formula & symmetry & system & functional & remark & result \\
\hline
interstitial H in loosely packed, low-density amorphous InGaZnO$_{4}$ (5.53 g/cm³) & - & 32 sampled electron trap sites, E$_{F}$ at the CBM & r2SCAN & a learned potential made the glass & site fraction with stable q = +1 100 % \\
monolayer HfSe$_{2}$ supported by a polar CuInP$_{2}$Se$_{6}$ monolayer & - & (√3×√3)R30° on (1×1), polar layer strained to fit, with HfSe$_{2}$ on its Cu-free face and its dipole pointing away from that face & optB86b-vdW & not checked against measurements & ΔE$_{v}$ (HfSe$_{2}$ edge minus polar-layer edge) 0.287 eV; valence band maximum of HfSe$_{2}$ relative to the vacuum level below the polar layer -5.273 eV; conduction band discontinuity, E$_{c}$(HfSe$_{2}$) − E$_{c}$(polar layer) -0.170 eV; HfSe$_{2}$ conduction band edge position versus the vacuum level outside the polar layer's bottom surface -4.789 eV \\
the aqueous cleavage of the Si-Si bond of SiH2(OH)-Si(OH)3 (a cluster model of silicon) by F⁻ & - & 3 further explicit waters, etchant at 1 mol/L, associative path & ωB97M-V/SMD//B3LYP-D4 & this method missed its lab check & gas-phase electronic component of the free-energy barrier at 25 °C -119.7 kJ/mol; implicit-solvent correction to the activation free energy at 25 °C 110.0 kJ/mol; zero-point vibrational energy (ZPVE) contribution to the Gibbs energy of activation at 25 °C 16.8 kJ/mol; thermal enthalpy term ΔH‡_therm of the Gibbs energy of activation at 25 °C -5.9 kJ/mol; −TΔS‡ at 25 °C 66.0 kJ/mol \\
SiOCH model surface of methylated a-SiO$_{2}$ (2.8 Si-CH$_{3}$/nm², 1.4 OH/nm²) & - & reaction O-H* + MoCp2H2 → O-MoH2(C5H5)* + CpH (MoCp2H2 = bis(cyclopentadienyl)dihydridomolybdenum), in-plane cell area 1.45 nm², pressure of the gas 10 Pa & transition-state theory on r2SCAN+rVV10 & this method missed its lab check on sticking probabilities; one patch of a glass that a learned potential made; the slab may have a lower form & log10 of the net turnover frequency in s⁻¹ at 150 °C, neglecting competing reactions -13.4; log10 of the net turnover frequency in s⁻¹ at 250 °C, neglecting competing reactions -11.2; log10 of the net turnover frequency in s⁻¹ at 350 °C, neglecting competing reactions -9.6; log10 of the net turnover frequency in s⁻¹ at 450 °C, neglecting competing reactions -8.5 \\
lanthanum disilicide & I4$_{1}$/amd & La_Si-V_Si pair & RPBE + transition-state theory with r2SCAN vibrations & the same calculation in r2SCAN missed its lab check on diffusion in compounds & log10 D$_{defect}$ (cm²/s) at 300 °C, in-plane (⊥ c) -22.5 \\
reaction Mo(PhEt)2* + O* → Mo(cyclo[C(CHCH3)CHCHCHCHCH])(PhEt)* + OH* on Mo(110) precovered with 9.1 O per nm² & - & 1.75 nm² cell, PhEt: ethylbenzene & RPBE//rev-vdW-DF2 & it binds differently on the clean surface; the clean surface's cell may differ in width & difference in gas-referenced transition-state energy between the covered and clean surfaces (covered − clean) 2.12 eV \\
perovskite-phase SrTiO$_{3}$ with Zn occupying 1 of the Ti sites and La occupying 2 of the Sr sites in 8 formula units & - & most stable configuration found, fully relaxed, P1 symmetry, pseudocubic a ≤ b ≤ c & PBEsol & not checked against measurements & cell length a 3.894 Å; cell parameter along the b axis 3.902 Å; unit cell parameter c 3.913 Å; V$_{f}$.u. 59.45 Å3; avg. ∠M–X–M (X = anion linking MX₆ octahedra) 164.7 deg; max. cell-angle deviation from 90° 0.2 deg \\
Mn on Zr's site in free-standing monolayer 1T-ZrS2 & - & - & rev-vdW-DF2 & such values missed their lab check & (0/-1) acceptor level above the valence band 1.06 eV; (0/-1) acceptor level below the conduction band 0.08 eV; ε(0/-1) vs. vacuum -5.54 eV; (-1/-2) double acceptor level above the valence band 1.59 eV; (-1/-2) double acceptor level below the conduction band -0.45 eV; ε(-1/-2) vs. vacuum -5.00 eV \\
Hf$_{0.5}$Zr$_{0.5}$O$_{2}$:Sn (non-polar orthorhombic, Pbcn) with Sn at 6.25% of cation sites and 1.56% uncompensated vacancies on the O sites & - & fully relaxed Hf$_{15}$Zr$_{15}$Sn$_{2}$O$_{63}$ supercell, one special quasi-random structure & PBEsol & not checked against measurements & shortest lattice parameter of the pseudocubic cell 4.946 Å; intermediate pseudocubic lattice parameter 5.195 Å; longest pseudocubic lattice parameter 5.682 Å \\
neutral Ar atom interacting with a neutral Ru atom in vacuum & - & lowest state found, referenced to the free atoms & scalar-relativistic r2SCAN & not checked against measurements & E$_{int}$ at R = 0.6 Å 822.4 eV; E$_{int}$ at R = 0.7 Å 499.5 eV; E$_{int}$ at R = 0.8 Å 302.4 eV; E$_{int}$ at R = 0.9 Å 183.0 eV; E$_{int}$ at R = 1 Å 114.4 eV; E$_{int}$ at R = 1.1 Å 73.24 eV \\
ruthenium monoaluminide & Pm-3m & tensile axis ∥ [211], all other σ$_{ij}$ = 0 & r2SCAN & not checked against measurements; run without spin, though a magnetic state lies lower at the highest stress; approximate; only a few wavevectors were tested & ideal strength (true stress, limited by phonon instability) 25.1 GPa; tensile engineering strain at first instability 13.6 % \\
the reaction Co(EtCp)2(g) + Al(CH3)3(g) → CoAl(s) + 31/14 cyclo[C(CHCH3)CHCHCHCH](g) + 23/14 H2(g) + 3/2 CH4(g) & - & - & rev-vdW-DF2 & this method missed its lab check, putting depositions too far uphill & reaction energy (electronic) 0.57 eV; ΔG$_{rxn}$ (200 °C, each gas at 1 bar) -1.66 eV; ΔG$_{rxn}$ (300 °C, each gas at 1 bar) -2.05 eV; ΔG$_{rxn}$ (400 °C, each gas at 1 bar) -2.44 eV \\
an isolated pair of neutral C and Y atoms & - & lowest electronic state found, positive if the Y end is positive & scalar-relativistic r2SCAN & - & dipole at 0.4 Å internuclear separation 0.07 D; dipole at 0.45 Å internuclear separation 0.11 D; dipole at 0.5 Å internuclear separation 0.27 D; dipole at 0.6 Å internuclear separation -0.56 D; dipole at 0.7 Å internuclear separation -0.87 D; dipole at 0.8 Å internuclear separation -0.73 D \\
dipolar dissociation (DD) channel e⁻ + GeCl$_{4}$ → Cl⁻ + [GeCl$_{3}$]⁺ + e⁻ (gas phase) & - & - & ωB97M-V//ωB97X-D3(BJ) & not checked against measurements & E$_{th}$ (thermochemical, 0 K) 8.67 eV \\
hydroxylated m-HfO$_{2}$(-111) (2.3 terminal OH nm⁻², 2.3 bridging OH nm⁻²) & - & reaction O-H* + WF6 → O-WF5* + HF (first ligand exchange), in-plane supercell area 1.31 nm² & rev-vdW-DF2//r2SCAN+rVV10 & not checked against measurements; includes a rearrangement after desorption; other bonds change too & E$_{des}$ of the gaseous product -0.07 eV \\
alpha-aluminum(III) oxide & - & Ga at an interstitial site (Ga$_{i}$), in the lowest-energy configuration along its migration path & PBEsol & a rival form or path lies close; not checked against measurements & lowest eigenvalue of the elastic dipole tensor in charge state +1, with the Fermi level at the VBM (positive for lattice expansion) 25.9 eV; intermediate principal double-force moment of the defect (elastic dipole, positive = expansive), charge +1, Fermi level at the top of the valence band 25.9 eV; P$_{1}$ in the +1 charge state for E$_{F}$ = E$_{v}$ (elastic dipole principal values ordered P$_{1}$ ≥ P$_{2}$ ≥ P$_{3}$, positive for dilatation of the crystal) 48.3 eV \\
I-atom loss on electron ionization of gaseous GeH$_{2}$I$_{2}$ (products: GeH$_{2}$I⁺ + I + 2 e⁻) & - & - & CCSD(T)//ωB97X-D3(BJ) & not checked against measurements & E$_{th}$ (thermochemical, 0 K) 10.33 eV \\
ZrCp(NMe2)3 adsorbed on θ-TaN(0001), with a full layer of NH in the places of the next N & - & coverage 1.12 per nm², intact & r2SCAN+rVV10 & an idealized termination & shortest adsorbate-surface H···H contact (non-bonded) 2.02 Å; largest Zr-C bond length change, adsorbed minus free molecule -0.048 Å; largest Zr-N bond length change, adsorbed minus free molecule 0.029 Å; largest C-H bond length change, adsorbed minus free molecule 0.015 Å \\
H transfer to the surface (Si$_{3}$H$_{8}$* → SiH$_{3}$SiHSiH$_{3}$* + H*) on the Si-terminated C54-TiSi$_{2}$(111) slab with a preadsorbed Si adlayer of 8.8 atoms nm⁻² & - & slab cell with a surface area of 1.36 nm² & optB88-vdW//rev-vdW-DF2 & the same calculation in rev-vdW-DF2 missed its lab check on clean surfaces' barriers; the clean surface was searched harder than the layer; it binds differently on the clean surface; the clean surface's value is doubtful & difference in gas-referenced transition-state energy between the covered and clean surfaces (covered − clean) 0.96 eV \\
mono-H-terminated Si(100)-(2×1) (one H bonded to each dimer atom) & - & etch step H2O2(g) → H2O (near the surface, with no covalent bond to it) + O (on a further Si and a further Si), with the surface's Si-Si parted (the first reaction of H2O2 near the Si-Ge back bond of (*Ge)2(*SiH)SiH; Ge in place of two of the site's Si neighbours), 1.18 nm² slab cell & r2SCAN+rVV10 & not checked against measurements & adsorption energy before reaction (negative if bound) -0.30 eV; energy of reaction, separated reactants to product -4.94 eV \\
isolated slab with 6 metal-atom layers built from bulk P42/nmc ZrO$_{2}$ in the (110) orientation & - & 3.6 × 3.6 × 5.2 Å cell setting, surface peroxide formed by adding 2 O per face per 26 Å² cell & HSE06 on r2SCAN+rVV10 geometries & not checked against measurements & surface energy σ (mean of both faces, relative to the crystal and free O2 at 0 K) 1.98 J m⁻²; formation energy relative to monoclinic P21/c bulk and gas-phase O$_{2}$ at 0 K 641.1 meV per cation; bulk energy difference ΔE, parent phase minus monoclinic (P21/c) phase 95.3 meV per cation; adsorption energy per O atom as peroxide, relative to the bare film and O$_{2}$ (negative if favorable) 0.164 eV; abs(E$_{vac}$(top face) − E$_{vac}$(bottom face)) 0.01 eV; change in ionization potential relative to the bare film (from the bulk VBM, averaged over both surfaces) 0.35 eV \\
perovskite-phase SrTiO$_{3}$ with La occupying 2 of the Sr sites and Sc occupying 2 of the Ti sites in 8 formula units & - & 1 SQS, stress = 0, SG Cc, pseudocubic a ≤ b ≤ c & PBEsol & the same calculation in r2SCAN+rVV10 missed its lab check; the cell is polar, so this may be a frozen ferroelectric's response; its symmetry isn't settled; omits the quantum motion that keeps real SrTiO3 non-polar & frequency of the a-polarised soft phonon 144 cm⁻¹; soft phonon frequency for polarization along b 144 cm⁻¹; frequency of the c-polarised soft phonon 59 cm⁻¹; relative contribution of the soft mode to the lattice dielectric constant along a 0.15; fraction of the b-axis ionic permittivity due to the soft mode 0.15; c-axis soft-mode contribution normalized to the c-axis ionic dielectric constant 0.10 \\
B2 nickel monoaluminide & Pm-3m & Pd-for-Ni substitution (Pd$_{Ni}$) & PBEsol & not checked against measurements & relaxation volume ΔV$_{rel}$ 5.2 Å3; strain derivative of the formation energy under tensile biaxial strain in the (001) plane -39 meV/%; slope of defect formation energy vs. axial tensile strain, uniaxial stress in the [100] direction -12 meV/% \\
δ-Ni2Si(010) / 4 atomic planes of hcp Ru(0001) / δ-Ni2Si(010) junction & - & stacking sequence from the bottom, 2:11:2 surface-cell match, coherency strain at most 2.3%, relative azimuthal rotation of close-packed rows between neighbours 1° then 1° & r2SCAN & an idealized interface & interlayer spacing (between the Ru and the upper Ni2Si) 2.12 Å; min. interfacial d(Ru-Si) (Ru layer to top Ni$_{2}$Si) 2.40 Å; min. interfacial d(Ru-Ni) (Ru layer to top Ni$_{2}$Si) 2.44 Å \\
NH-covered Co/Si-terminated CoSi$_{2}$(110) & - & slab cell with a surface area of 1.21 nm² & RPBE//rev-vdW-DF2 & not checked against measurements; the surface itself rearranges; at best metastable in rev-vdW-DF2 & mean energy of formation per adsorbate from NH$_{3}$(g) and H$_{2}$(g) at 12.4 per nm² 0.24 eV \\
an isolated pair of neutral Ni and Rh atoms & - & lowest electronic state found, head-on collision, by centre-of-mass energy & scalar-relativistic ωB97M-V & not checked against measurements & minimum internuclear distance at a collision energy of 1 eV 1.728 Å; minimum internuclear distance at a collision energy of 3 eV 1.637 Å; minimum internuclear distance at a collision energy of 10 eV 1.472 Å; minimum internuclear distance at a collision energy of 30 eV 1.272 Å; minimum internuclear distance at a collision energy of 100 eV 1.031 Å; minimum internuclear distance at a collision energy of 300 eV 0.812 Å \\
4H-SiC & P63mc & N on C's site next to interstitial O, 4H polytype, charge +1, on the C site with 4 Si at 1.88 to 1.90 Å, atom: O with 1 C at 1.42 Å and 1 Si at 1.59 Å, part of the defect & PBEsol ΔSCF on r2SCAN geometries & such values missed their lab check & O 1s core-level binding energy shift relative to substitutional O on the C site in charge state +2 -1.27 eV \\
otherwise bare GaN(10-10) & - & reaction CH3* + H* → CH4(g) (recombinative desorption) at two bonded surface atoms (Al-CH3 and N-H), in-plane supercell area 1.32 nm² & transition-state theory on rev-vdW-DF2//r2SCAN+rVV10 & r2SCAN+rVV10 missed its lab check on barriers & log10 of the rate constant in s⁻¹ at 700 °C 3.9; log10 of the rate constant in s⁻¹ at 900 °C 5.5; log10 of the rate constant in s⁻¹ at 1100 °C 6.6 \\
amorphous Si$_{3}$N$_{4}$ with surface densities of 4.3 NH$_{2}$ and 4.3 NH per nm² & - & reaction C6H5S* + H* → PhSH at a full inhibitor layer of benzenethiol (bound by PhSH + NH2* → C6H5S* + NH3; 3.4 per nm²), in-plane cell area 1.16 nm² & transition-state theory on HSE06-D3(BJ)//r2SCAN+rVV10 & r2SCAN+rVV10 missed its lab check on layers' densities and losses; from a constrained structure, not a true saddle; its edge-sharing tetrahedra may be unusually reactive; one patch of a glass that a learned potential made; the slab has a lower form; with estimated vibrations & Arrhenius activation energy of the forward reaction at 250 °C 3.10 eV; log10 of the forward rate coefficient in s⁻¹ at 250 °C -16.4; log10 of the backward rate constant (s⁻¹) at 250 °C 11.3 \\
adsorbate-free Cu(111) & - & F atom (bonded to Ge, and to Cu of the surface; F-Ge 1.82 Å, F-surface Cu 2.11 Å) of intact adsorbed GeF4, surface coverage 1.14 nm⁻² & RPBE ΔSCF on r2SCAN+rVV10 geometries & not checked against measurements; at best metastable, as a reacted form is lower & ΔBE(F 1s) vs. F bonded to Ge in GeF$_{4}$(g) (adsorbate-free surface work function Φ added) -5.23 eV \\
methylated silica glass (SiCOH) with equal numbers of methyl groups and Si atoms (simulation cell Si$_{22}$C$_{22}$O$_{33}$H$_{66}$) & - & one CH4 molecule & transition-state theory on PBE0-D3(BJ) on r2SCAN+rVV10 geometries & not checked against measurements; the glass is a bond-switching model; uncertain by an order of magnitude or more; a real film may be far more permeable; in some cells what the saddle joins is unconfirmed, or the top is approximate, as no saddle converged, or the gas only turns or shifts at the saddle, or a lower path may be missing, or one of the path's saddles is unconfirmed, so the barrier may be too low & 5-cell median of log₁₀ permeability at 25 °C in the dilute limit, with permeability in mol·m/(m²·s·Pa) -20.3; 5-cell median of log₁₀ permeability at 200 °C in the dilute limit, with permeability in mol·m/(m²·s·Pa) -18.0; 5-cell median of log₁₀ permeability at 400 °C in the dilute limit, with permeability in mol·m/(m²·s·Pa) -16.8 \\
wurtzite AlN with Zn on 6.25% of the cation sites and Mo on 2.08% of the cation sites & - & stress-free, one quasi-random Al44Zn3MoN48 cell & r2SCAN+rVV10 & - & effective coordination of N atoms 3.9; average bond length of N 1.894 Å \\